Simulation summary

crystal, system, theory, remark, quadrupole coupling C_Q of ⁷¹Ga [MHz]
InGaZnO4 in a low-density amorphous state at 5.53 g/cm³, "Ga atom (bonded to 4 O at 1.84 to 1.85 Å), quenched structure 3, no defects", HSE06 on r2SCAN geometries, such values missed their lab check; a learned potential made the glass, 12.5